Relaxed structures from a DFT study of the reaction N-ZrCl(NH2)2* + NH3 → N-Zr(NH2)3* + HCl (co-reactant's ligand exchange; following N-H* + ZrCl4 → N-ZrCl3* + HCl and then N-ZrCl3* + NH3 → N-ZrCl2(NH2)* + HCl and then N-ZrCl2(NH2)* + NH3 → N-ZrCl(NH2)2* + HCl; the grafted Zr is bonded to one N and three NH2 of the surface) on β-Si3N4(0001) with 6.0 NH2 and 6.0 NH per nm²

They can include metastable forms, forms that only their symmetry keeps from distorting, and reference structures, such as a clean host or a free molecule. Many lattices were held, and may come from another functional. Learned potentials proposed many of the starting structures, and made any amorphous part.

A slab (1 Cl, 51 H, 72 N, 45 Si and 1 Zr atoms), relaxed in r2SCAN+rVV10 with the first 60 atoms held:
170
Lattice="13.1581 0 0 -6.5791 11.3953 0 0 0 25" pbc="T T F"
H 10.907 0.976 6
H 6.859 1.361 6
H 1.971 1.461 6
H 4.328 4.775 6
H 0.28 5.159 6
H 8.55 5.26 6
H -2.251 8.573 6
H 6.859 8.958 6
H 1.971 9.058 6
H 4.546 1.866 6.36
H -0.657 2.727 6.36
H 9.268 3.005 6.359
H -2.033 5.664 6.36
H 5.922 6.525 6.36
H 2.69 6.803 6.359
H 4.546 9.463 6.36
H -0.657 10.323 6.36
H -3.89 10.602 6.359
N 8.772 0 7.197
Si 10.487 0.212 7.197
Si 7.731 1.378 7.197
Si 1.52 2.207 7.197
N -0.203 2.392 7.197
N 4.609 2.426 7.197
N 8.752 2.779 7.197
N 2.193 3.798 7.197
Si 3.908 4.011 7.197
Si 1.152 5.177 7.197
Si 8.099 6.006 7.197
N -1.97 6.225 7.197
N 6.376 6.19 7.197
N 2.173 6.577 7.197
N -4.386 7.597 7.197
Si -2.672 7.809 7.197
Si 7.731 8.975 7.197
Si 1.52 9.804 7.197
N -0.203 9.989 7.197
N 4.609 10.023 7.197
N -4.406 10.375 7.197
N 4.386 0 8.649
N 10.985 1.02 8.649
N 1.97 1.372 8.649
N 6.782 1.406 8.649
Si 5.059 1.591 8.649
Si -1.152 2.42 8.649
Si 9.251 3.586 8.649
N -2.193 3.798 8.649
N 4.406 4.818 8.649
N 0.203 5.205 8.649
N 8.549 5.171 8.649
Si -1.52 5.39 8.649
Si 5.427 6.218 8.649
Si 2.672 7.384 8.649
N 4.386 7.597 8.649
N -2.173 8.617 8.649
N 1.97 8.969 8.649
N 6.782 9.003 8.649
Si 5.059 9.188 8.649
Si -1.152 10.017 8.649
Si -3.908 11.183 8.649
N 8.777 0.004 10.116
Si 10.496 0.204 10.101
Si 7.739 1.388 10.097
Si 1.508 2.21 10.106
N -0.219 2.401 10.1
N 4.616 2.415 10.097
N 8.761 2.792 10.1
N 2.191 3.801 10.128
Si 3.911 3.999 10.103
Si 1.155 5.188 10.104
Si 8.084 6.004 10.099
N -1.958 6.218 10.103
N 6.359 6.178 10.096
N 2.183 6.584 10.094
N 8.773 7.591 10.111
Si -2.669 7.803 10.093
Si 7.735 8.975 10.094
Si 1.51 9.809 10.088
N -0.214 9.993 10.098
N 4.617 10.011 10.094
N -4.406 10.383 10.095
N 6.788 1.399 11.549
N -2.197 8.635 11.533
N 1.998 8.977 11.522
N 6.777 8.95 11.528
Si 5.073 9.164 11.54
N 4.379 0 11.629
N 11.003 1.01 11.552
N 1.965 1.389 11.567
Si 5.068 1.576 11.551
Si -1.162 2.424 11.567
Si 9.24 3.602 11.567
N 4.413 4.787 11.563
N 0.214 5.231 11.563
N 8.533 5.175 11.553
Si -1.504 5.411 11.579
Si 5.419 6.192 11.561
Si 2.671 7.394 11.552
Si -1.144 10.017 11.583
Si -3.919 11.195 11.553
N -2.197 3.818 11.677
N 4.386 7.58 11.653
Si 1.517 9.82 12.945
N 4.604 10.053 12.927
N -4.483 10.355 12.932
Si 10.495 0.221 13.007
Si 7.735 1.331 12.992
Si 1.526 2.225 13.023
N -0.168 2.438 12.96
N 4.574 2.438 12.951
N 8.723 2.729 12.951
Si 3.902 4.015 13.029
Si 1.152 5.174 13.022
Si 8.114 6.01 13.009
N 6.416 6.188 12.95
N -1.988 6.31 12.978
N 2.163 6.554 12.955
Si -2.706 7.86 12.975
Si 7.697 8.958 12.996
N -0.168 9.974 12.963
N 2.198 3.81 13.15
N 8.757 7.603 13.109
N 2.219 11.384 13.093
H 9.483 2.674 13.632
H -0.494 3.151 13.616
H -2.45 5.678 13.639
H 2.924 6.498 13.634
H 6.069 6.85 13.644
H 4.325 1.794 13.7
H 4.366 9.426 13.688
H -4.718 11.038 13.672
H -2.976 9.725 14.063
N -2.364 8.934 14.342
N 10.874 1.103 14.435
N 1.863 1.292 14.446
N 4.329 4.906 14.443
N 0.155 5.076 14.43
N 8.721 5.231 14.425
N 6.76 8.895 14.448
N 6.804 1.169 14.464
N 1.782 9.126 14.511
H 11.837 1.349 14.611
H 6.059 1.849 14.571
H 8.417 4.287 14.617
H 5.309 5.092 14.603
H -0.501 5.832 14.566
H 1.648 8.132 14.647
H 6.203 9.71 14.667
H 2.805 1.073 14.783
Zr -0.521 10.139 15.082
H 1.281 1.545 15.235
H -2.838 8.563 15.175
H 7.331 8.635 15.247
H 2.444 9.513 15.169
H 10.384 0.823 15.277
H 7.409 1.225 15.284
H 3.871 4.589 15.288
H 0.662 4.875 15.283
H 8.7 5.808 15.257
N 4.426 0.028 15.656
H -0.911 7.524 16.069
H -2.939 10.954 16.104
H 4.711 0.759 16.307
N -0.611 8.451 16.351
Cl 0.994 10.996 16.999
H 0.063 8.357 17.104
N -3.619 8.322 17.157
H -2.608 8.501 17.218
H -3.793 7.475 17.688
H -4.082 9.068 17.668

A slab (1 Cl, 51 H, 72 N, 45 Si and 1 Zr atoms), relaxed in r2SCAN+rVV10 with the first 60 atoms held:
170
Lattice="13.1581 0 0 -6.5791 11.3953 0 0 0 25" pbc="T T F"
H 10.907 0.976 6
H 6.859 1.361 6
H 1.971 1.461 6
H 4.328 4.775 6
H 0.28 5.159 6
H 8.55 5.26 6
H -2.251 8.573 6
H 6.859 8.958 6
H 1.971 9.058 6
H 4.546 1.866 6.36
H -0.657 2.727 6.36
H 9.268 3.005 6.359
H -2.033 5.664 6.36
H 5.922 6.525 6.36
H 2.69 6.803 6.359
H 4.546 9.463 6.36
H -0.657 10.323 6.36
H -3.89 10.602 6.359
N 8.772 0 7.197
Si 10.487 0.212 7.197
Si 7.731 1.378 7.197
Si 1.52 2.207 7.197
N -0.203 2.392 7.197
N 4.609 2.426 7.197
N 8.752 2.779 7.197
N 2.193 3.798 7.197
Si 3.908 4.011 7.197
Si 1.152 5.177 7.197
Si 8.099 6.006 7.197
N -1.97 6.225 7.197
N 6.376 6.19 7.197
N 2.173 6.577 7.197
N -4.386 7.597 7.197
Si -2.672 7.809 7.197
Si 7.731 8.975 7.197
Si 1.52 9.804 7.197
N -0.203 9.989 7.197
N 4.609 10.023 7.197
N -4.406 10.375 7.197
N 4.386 0 8.649
N 10.985 1.02 8.649
N 1.97 1.372 8.649
N 6.782 1.406 8.649
Si 5.059 1.591 8.649
Si -1.152 2.42 8.649
Si 9.251 3.586 8.649
N -2.193 3.798 8.649
N 4.406 4.818 8.649
N 0.203 5.205 8.649
N 8.549 5.171 8.649
Si -1.52 5.39 8.649
Si 5.427 6.218 8.649
Si 2.672 7.384 8.649
N 4.386 7.597 8.649
N -2.173 8.617 8.649
N 1.97 8.969 8.649
N 6.782 9.003 8.649
Si 5.059 9.188 8.649
Si -1.152 10.017 8.649
Si -3.908 11.183 8.649
N 8.777 0.004 10.116
Si 10.497 0.202 10.101
Si 7.74 1.389 10.097
Si 1.506 2.209 10.107
N -0.22 2.4 10.101
N 4.614 2.416 10.096
N 8.761 2.794 10.101
N 2.187 3.8 10.124
Si 3.906 3.999 10.1
Si 1.154 5.188 10.104
Si 8.089 6.005 10.1
N -1.958 6.218 10.102
N 6.36 6.178 10.098
N 2.183 6.584 10.094
N 8.773 7.593 10.105
Si -2.67 7.803 10.09
Si 7.733 8.976 10.096
Si 1.508 9.81 10.088
N -0.215 9.994 10.099
N 4.618 10.009 10.095
N -4.409 10.385 10.096
N 6.786 1.4 11.548
Si 5.066 1.575 11.548
N -2.201 8.636 11.528
N 1.996 8.978 11.523
N 6.78 8.95 11.534
Si 5.076 9.164 11.544
N 4.376 0 11.627
N 11.003 1.009 11.553
N 1.963 1.392 11.57
Si -1.163 2.424 11.568
Si 9.239 3.605 11.568
N 4.398 4.79 11.561
N 0.214 5.23 11.563
N 8.544 5.182 11.552
Si -1.505 5.41 11.577
Si 5.415 6.188 11.554
Si 2.669 7.396 11.551
Si -1.148 10.017 11.584
Si -3.922 11.196 11.555
N -2.197 3.817 11.678
N 4.386 7.578 11.659
N 4.573 2.437 12.949
N 6.422 6.145 12.936
Si 1.507 9.82 12.947
N 4.586 10.048 12.927
N -4.482 10.354 12.932
Si 10.486 0.224 13.006
Si 7.73 1.334 12.992
Si 1.524 2.225 13.028
N -0.17 2.439 12.964
N 8.716 2.735 12.952
Si 3.896 4.008 13.022
Si 1.146 5.178 13.024
Si 8.121 6.002 13.02
N -1.983 6.312 12.972
N 2.159 6.556 12.953
Si -2.708 7.858 12.966
Si 7.708 8.955 13.007
N -0.175 9.97 12.965
N 8.755 7.596 13.091
N 2.211 11.385 13.094
N 2.194 3.815 13.152
H 9.469 2.687 13.64
H -0.499 3.152 13.617
H -2.416 5.681 13.65
H 4.323 1.792 13.696
H 2.901 6.538 13.65
H 4.274 9.421 13.661
H -4.687 11.031 13.686
H 5.926 6.475 13.753
H -3.021 9.672 14.155
N 10.868 1.105 14.434
N 1.866 1.297 14.447
N 0.158 5.089 14.438
N -2.359 8.901 14.354
N 6.798 1.173 14.463
N 4.353 4.867 14.464
N 8.701 5.264 14.454
N 1.788 9.13 14.511
N 6.892 9.058 14.528
H 11.83 1.357 14.607
H 6.055 1.855 14.572
H -0.456 5.874 14.611
H 6.217 9.81 14.596
H 8.451 4.321 14.708
H 5.331 4.808 14.722
H 1.613 8.15 14.69
H 2.804 1.077 14.796
H 6.476 8.214 14.898
Zr -0.526 10.133 15.093
H 1.251 1.483 15.228
H 8.874 5.875 15.246
H -2.752 8.427 15.171
H 2.411 9.542 15.191
H 10.382 0.823 15.277
H 7.403 1.221 15.284
H 3.782 4.6 15.258
H 0.665 4.844 15.279
N 4.426 0.041 15.646
H -2.922 10.984 16.14
H 4.73 0.79 16.266
H -1.134 7.602 16.275
H -4.721 8.429 16.263
N -0.62 8.471 16.365
N -4.066 7.801 16.731
Cl 1.025 10.999 16.981
H -3.384 8.373 17.225
H -0.024 8.417 17.182
H 8.568 7.305 17.446

A slab (1 Cl, 51 H, 72 N, 45 Si and 1 Zr atoms), relaxed in r2SCAN+rVV10 with the first 60 atoms held:
170
Lattice="13.1581 0 0 -6.5791 11.3953 0 0 0 25" pbc="T T F"
H 10.907 0.976 6
H 6.859 1.361 6
H 1.971 1.461 6
H 4.328 4.775 6
H 0.28 5.159 6
H 8.55 5.26 6
H -2.251 8.573 6
H 6.859 8.958 6
H 1.971 9.058 6
H 4.546 1.866 6.36
H -0.657 2.727 6.36
H 9.268 3.005 6.359
H -2.033 5.664 6.36
H 5.922 6.525 6.36
H 2.69 6.803 6.359
H 4.546 9.463 6.36
H -0.657 10.323 6.36
H -3.89 10.602 6.359
N 8.772 0 7.197
Si 10.487 0.212 7.197
Si 7.731 1.378 7.197
Si 1.52 2.207 7.197
N -0.203 2.392 7.197
N 4.609 2.426 7.197
N 8.752 2.779 7.197
N 2.193 3.798 7.197
Si 3.908 4.011 7.197
Si 1.152 5.177 7.197
Si 8.099 6.006 7.197
N -1.97 6.225 7.197
N 6.376 6.19 7.197
N 2.173 6.577 7.197
N -4.386 7.597 7.197
Si -2.672 7.809 7.197
Si 7.731 8.975 7.197
Si 1.52 9.804 7.197
N -0.203 9.989 7.197
N 4.609 10.023 7.197
N -4.406 10.375 7.197
N 4.386 0 8.649
N 10.985 1.02 8.649
N 1.97 1.372 8.649
N 6.782 1.406 8.649
Si 5.059 1.591 8.649
Si -1.152 2.42 8.649
Si 9.251 3.586 8.649
N -2.193 3.798 8.649
N 4.406 4.818 8.649
N 0.203 5.205 8.649
N 8.549 5.171 8.649
Si -1.52 5.39 8.649
Si 5.427 6.218 8.649
Si 2.672 7.384 8.649
N 4.386 7.597 8.649
N -2.173 8.617 8.649
N 1.97 8.969 8.649
N 6.782 9.003 8.649
Si 5.059 9.188 8.649
Si -1.152 10.017 8.649
Si -3.908 11.183 8.649
N 8.777 0.007 10.112
Si 10.497 0.204 10.1
Si 7.739 1.389 10.095
Si 1.509 2.207 10.108
N -0.218 2.4 10.1
N 4.615 2.414 10.096
N 8.759 2.794 10.099
N 2.192 3.797 10.126
Si 3.912 4 10.104
Si 1.154 5.182 10.102
Si 8.082 6.004 10.1
N -1.958 6.219 10.104
N 6.357 6.179 10.097
N 2.181 6.58 10.092
N 8.774 7.591 10.119
Si -2.667 7.805 10.096
Si 7.735 8.977 10.094
Si 1.51 9.813 10.087
N -0.215 9.992 10.101
N 4.619 10.013 10.091
N -4.401 10.382 10.098
N 11.002 1.012 11.55
N 6.786 1.399 11.545
Si 2.668 7.4 11.54
N -2.193 8.636 11.543
N 2.003 8.985 11.515
N 6.777 8.957 11.528
Si 5.069 9.17 11.54
N 1.964 1.383 11.57
Si 5.066 1.579 11.551
Si -1.162 2.425 11.564
Si 9.239 3.599 11.566
N 4.41 4.789 11.565
N 0.211 5.211 11.557
N 8.527 5.172 11.556
Si -1.503 5.408 11.577
Si 5.411 6.195 11.559
N 4.382 7.585 11.649
Si -1.133 10.017 11.593
Si -3.912 11.19 11.56
N -2.194 11.393 11.637
N -2.2 3.817 11.675
N 4.573 2.445 12.945
N 8.727 2.719 12.948
N 6.413 6.215 12.95
N 2.123 6.56 12.923
N 4.596 10.051 12.928
N -4.473 10.348 12.943
Si 10.493 0.223 13.005
Si 7.733 1.324 12.983
Si 1.524 2.223 13.024
N -0.17 2.44 12.957
Si 3.894 4.015 13.039
Si 1.143 5.17 13.02
Si 8.11 6.009 13.009
N -1.985 6.306 12.977
Si -2.704 7.854 12.979
Si 7.697 8.959 12.993
Si 1.535 9.801 12.959
N -0.153 9.974 12.979
N 2.191 3.811 13.148
N 8.756 7.603 13.126
N 2.216 11.38 13.097
H 9.494 2.649 13.62
H -0.504 3.143 13.618
H -2.424 5.671 13.649
H 6.102 6.94 13.599
H 4.226 9.418 13.634
H 4.334 1.813 13.706
H 2.649 6.835 13.742
H -4.72 11.036 13.675
H -3.033 9.661 14.189
N 10.87 1.113 14.431
N 1.852 1.287 14.444
N 0.172 5.093 14.445
H 5.309 5.223 14.449
N 8.704 5.202 14.416
N -2.35 8.905 14.37
N 6.724 8.887 14.42
N 2.014 9.051 14.441
N 6.784 1.191 14.452
H 8.417 4.241 14.545
N 4.415 4.748 14.511
H 11.838 1.341 14.61
H 6.057 1.892 14.56
H -0.435 5.879 14.63
H 6.094 9.66 14.589
H 2.797 1.066 14.771
H 1.497 8.268 14.825
H 3.747 5.324 15.005
Zr -0.55 10.239 15.073
H 1.291 1.564 15.24
H -2.668 8.458 15.228
H 2.334 9.651 15.192
H 10.385 0.814 15.269
H 7.398 1.253 15.267
H 0.674 4.815 15.279
H 8.606 5.728 15.275
H 7.244 8.657 15.258
N 4.386 0.015 15.628
H 4.618 0.886 16.128
H -2.956 10.973 16.14
H 4.988 3.474 16.166
H -0.942 7.625 16.183
N -0.442 8.501 16.261
N 5.136 2.738 16.86
Cl 1.134 11.022 16.889
H 6.118 2.718 17.115
H 0.138 8.469 17.092
H 4.626 3 17.697

A slab (1 Cl, 51 H, 72 N, 45 Si and 1 Zr atoms), relaxed in r2SCAN+rVV10 with the first 60 atoms held:
170
Lattice="13.1581 0 0 -6.5791 11.3953 0 0 0 25" pbc="T T F"
H 10.907 0.976 6
H 6.859 1.361 6
H 1.971 1.461 6
H 4.328 4.775 6
H 0.28 5.159 6
H 8.55 5.26 6
H -2.251 8.573 6
H 6.859 8.958 6
H 1.971 9.058 6
H 4.546 1.866 6.36
H -0.657 2.727 6.36
H 9.268 3.005 6.359
H -2.033 5.664 6.36
H 5.922 6.525 6.36
H 2.69 6.803 6.359
H 4.546 9.463 6.36
H -0.657 10.323 6.36
H -3.89 10.602 6.359
N 8.772 0 7.197
Si 10.487 0.212 7.197
Si 7.731 1.378 7.197
Si 1.52 2.207 7.197
N -0.203 2.392 7.197
N 4.609 2.426 7.197
N 8.752 2.779 7.197
N 2.193 3.798 7.197
Si 3.908 4.011 7.197
Si 1.152 5.177 7.197
Si 8.099 6.006 7.197
N -1.97 6.225 7.197
N 6.376 6.19 7.197
N 2.173 6.577 7.197
N -4.386 7.597 7.197
Si -2.672 7.809 7.197
Si 7.731 8.975 7.197
Si 1.52 9.804 7.197
N -0.203 9.989 7.197
N 4.609 10.023 7.197
N -4.406 10.375 7.197
N 4.386 0 8.649
N 10.985 1.02 8.649
N 1.97 1.372 8.649
N 6.782 1.406 8.649
Si 5.059 1.591 8.649
Si -1.152 2.42 8.649
Si 9.251 3.586 8.649
N -2.193 3.798 8.649
N 4.406 4.818 8.649
N 0.203 5.205 8.649
N 8.549 5.171 8.649
Si -1.52 5.39 8.649
Si 5.427 6.218 8.649
Si 2.672 7.384 8.649
N 4.386 7.597 8.649
N -2.173 8.617 8.649
N 1.97 8.969 8.649
N 6.782 9.003 8.649
Si 5.059 9.188 8.649
Si -1.152 10.017 8.649
Si -3.908 11.183 8.649
N 8.777 0.004 10.115
Si 10.496 0.204 10.101
Si 7.739 1.388 10.097
Si 1.508 2.21 10.106
N -0.219 2.402 10.1
N 4.615 2.415 10.097
N 8.761 2.793 10.1
N 2.191 3.801 10.127
Si 3.911 4 10.103
Si 1.155 5.188 10.104
Si 8.084 6.004 10.099
N -1.958 6.218 10.103
N 6.359 6.178 10.096
N 2.183 6.584 10.094
N 8.773 7.591 10.111
Si -2.669 7.803 10.092
Si 7.735 8.975 10.094
Si 1.51 9.81 10.088
N -0.214 9.993 10.098
N 4.616 10.011 10.094
N -4.406 10.383 10.095
N 6.788 1.4 11.549
N -2.197 8.635 11.533
N 6.778 8.95 11.528
N 1.999 8.977 11.522
Si 5.073 9.164 11.54
N 4.379 0 11.629
N 11.002 1.011 11.552
N 1.964 1.389 11.567
Si 5.067 1.577 11.551
Si -1.162 2.424 11.567
Si 9.24 3.602 11.567
N 4.413 4.787 11.563
N 0.215 5.231 11.564
N 8.533 5.175 11.553
Si -1.504 5.412 11.579
Si 5.419 6.192 11.561
Si 2.671 7.394 11.552
Si -1.144 10.017 11.583
Si -3.919 11.195 11.553
N -2.197 3.818 11.677
N 4.386 7.579 11.653
Si 1.517 9.821 12.944
N 4.606 10.053 12.926
N -4.483 10.355 12.931
Si 10.496 0.221 13.007
Si 7.736 1.33 12.99
Si 1.525 2.225 13.024
N -0.168 2.437 12.96
N 4.573 2.437 12.952
N 8.723 2.729 12.951
Si 3.902 4.014 13.029
Si 1.153 5.174 13.022
Si 8.114 6.01 13.01
N 6.416 6.188 12.95
N -1.987 6.311 12.978
N 2.163 6.554 12.955
Si -2.706 7.861 12.975
Si 7.698 8.958 12.995
N -0.167 9.975 12.963
N 2.198 3.81 13.15
N 8.757 7.603 13.109
N 2.22 11.384 13.092
H 9.482 2.675 13.633
H -0.495 3.15 13.616
H -2.445 5.679 13.641
H 2.923 6.5 13.635
H 6.067 6.848 13.645
H 4.325 1.793 13.7
H 4.378 9.428 13.692
H -4.716 11.039 13.671
H -2.975 9.725 14.065
N -2.362 8.935 14.342
N 10.875 1.101 14.437
N 1.86 1.292 14.446
N 4.329 4.905 14.444
N 0.157 5.076 14.432
N 8.72 5.23 14.426
N 6.762 8.897 14.448
N 6.805 1.169 14.463
N 1.779 9.126 14.51
H 11.837 1.348 14.615
H 6.059 1.848 14.57
H 8.414 4.287 14.62
H 5.31 5.088 14.607
H -0.492 5.837 14.578
H 1.643 8.132 14.643
H 6.211 9.716 14.672
H 2.802 1.08 14.789
Zr -0.519 10.145 15.082
H 1.267 1.531 15.231
H -2.835 8.561 15.174
H 7.332 8.631 15.246
H 2.448 9.506 15.165
H 10.381 0.824 15.276
H 7.41 1.227 15.284
H 3.867 4.59 15.288
H 0.666 4.865 15.281
H 8.701 5.809 15.257
N 4.427 0.039 15.65
H -0.923 7.538 16.09
H -2.937 10.965 16.099
H 4.713 0.769 16.302
N -0.613 8.465 16.36
Cl 1.002 11.005 16.995
H 0.059 8.376 17.114
N -3.629 8.319 17.152
H -2.624 8.52 17.223
H -4.115 9.061 17.646
H -3.79 7.475 17.693

A slab (50 H, 72 N, 45 Si and 1 Zr atoms), relaxed in r2SCAN+rVV10 with the first 60 atoms held:
168
Lattice="13.1581 0 0 -6.5791 11.3953 0 0 0 25" pbc="T T F"
H 10.907 0.976 6
H 6.859 1.361 6
H 1.971 1.461 6
H 4.328 4.775 6
H 0.28 5.159 6
H 8.55 5.26 6
H -2.251 8.573 6
H 6.859 8.958 6
H 1.971 9.058 6
H 4.546 1.866 6.36
H -0.657 2.727 6.36
H 9.268 3.005 6.359
H -2.033 5.664 6.36
H 5.922 6.525 6.36
H 2.69 6.803 6.359
H 4.546 9.463 6.36
H -0.657 10.323 6.36
H -3.89 10.602 6.359
N 8.772 0 7.197
Si 10.487 0.212 7.197
Si 7.731 1.378 7.197
Si 1.52 2.207 7.197
N -0.203 2.392 7.197
N 4.609 2.426 7.197
N 8.752 2.779 7.197
N 2.193 3.798 7.197
Si 3.908 4.011 7.197
Si 1.152 5.177 7.197
Si 8.099 6.006 7.197
N -1.97 6.225 7.197
N 6.376 6.19 7.197
N 2.173 6.577 7.197
N -4.386 7.597 7.197
Si -2.672 7.809 7.197
Si 7.731 8.975 7.197
Si 1.52 9.804 7.197
N -0.203 9.989 7.197
N 4.609 10.023 7.197
N -4.406 10.375 7.197
N 4.386 0 8.649
N 10.985 1.02 8.649
N 1.97 1.372 8.649
N 6.782 1.406 8.649
Si 5.059 1.591 8.649
Si -1.152 2.42 8.649
Si 9.251 3.586 8.649
N -2.193 3.798 8.649
N 4.406 4.818 8.649
N 0.203 5.205 8.649
N 8.549 5.171 8.649
Si -1.52 5.39 8.649
Si 5.427 6.218 8.649
Si 2.672 7.384 8.649
N 4.386 7.597 8.649
N -2.173 8.617 8.649
N 1.97 8.969 8.649
N 6.782 9.003 8.649
Si 5.059 9.188 8.649
Si -1.152 10.017 8.649
Si -3.908 11.183 8.649
N 8.775 0.004 10.114
Si 10.494 0.205 10.1
Si 7.739 1.389 10.099
Si 1.509 2.208 10.107
N -0.218 2.399 10.101
N 4.615 2.413 10.098
N 8.764 2.792 10.097
N 2.189 3.799 10.128
Si 3.91 3.997 10.101
Si 1.155 5.188 10.104
Si 8.084 6.004 10.098
N -1.958 6.22 10.103
N 6.358 6.178 10.096
N 2.182 6.585 10.094
N 8.772 7.591 10.113
Si -2.669 7.805 10.095
Si 7.735 8.976 10.092
Si 1.507 9.809 10.088
N -0.218 9.987 10.103
N 4.616 10.013 10.091
N -4.404 10.382 10.095
N -2.208 8.635 11.543
N 2.002 8.98 11.522
N 6.773 8.95 11.524
Si 5.068 9.166 11.535
N 11.001 1.012 11.55
N 1.967 1.384 11.568
N 6.792 1.405 11.55
Si 5.072 1.575 11.553
Si -1.158 2.422 11.567
Si 9.248 3.601 11.559
N 4.406 4.789 11.56
N 0.216 5.233 11.564
N 8.532 5.172 11.551
Si -1.503 5.412 11.578
Si 5.414 6.192 11.557
Si 2.669 7.396 11.551
Si -1.141 10.011 11.599
Si -3.912 11.19 11.555
N -2.196 11.392 11.632
N -2.191 3.818 11.672
N 4.384 7.581 11.651
N 4.578 2.443 12.947
N 8.739 2.729 12.939
N 6.407 6.183 12.949
Si 1.509 9.824 12.944
N 4.598 10.058 12.919
N -4.48 10.345 12.932
Si 10.484 0.225 13.004
Si 7.73 1.344 13.003
Si 1.533 2.221 13.024
N -0.163 2.434 12.962
Si 3.901 4.013 13.026
Si 1.153 5.175 13.022
Si 8.103 5.999 13.006
N -1.998 6.305 12.976
N 2.167 6.553 12.955
Si -2.721 7.852 12.979
Si 7.691 8.955 12.988
N -0.168 9.956 12.978
N 8.739 7.594 13.122
N 2.21 11.388 13.1
N 2.197 3.809 13.153
H 9.497 2.674 13.621
H -0.488 3.15 13.616
H -2.439 5.667 13.644
H 2.932 6.491 13.627
H 6.057 6.848 13.638
H 4.393 1.807 13.719
H 4.371 9.427 13.679
H -4.71 11.028 13.672
H -3.016 9.675 14.185
N 10.876 1.098 14.433
N 1.877 1.284 14.444
N 4.328 4.903 14.445
N 0.157 5.086 14.433
N 8.698 5.198 14.419
N -2.376 8.887 14.374
N 6.726 8.914 14.429
N 6.806 1.233 14.46
N 1.793 9.121 14.513
H 11.834 1.352 14.619
H 6.15 1.982 14.64
H 8.409 4.239 14.559
H 5.311 5.081 14.605
H -0.46 5.874 14.583
H 1.67 8.12 14.616
H 6.189 9.747 14.63
H 2.818 1.054 14.777
H 2.558 9.457 15.082
Zr -0.492 10.084 15.143
H 1.298 1.53 15.238
H -2.732 8.449 15.222
H 7.26 8.64 15.245
H 10.35 0.873 15.268
H 7.375 1.039 15.293
H 3.867 4.582 15.287
H 0.679 4.885 15.278
H 8.617 5.733 15.274
N 4.479 0.01 15.738
H 4.767 0.849 16.236
H -1.079 7.466 16.162
N -0.617 8.35 16.337
H -2.841 10.996 16.306
N 0.834 10.886 16.665
H 1.632 10.353 16.998
H -0.024 8.237 17.151
H 0.416 11.297 17.496
